Na2BeF4 [#70]; DFT (r2SCAN); energy above competing phases: 6 meV/atom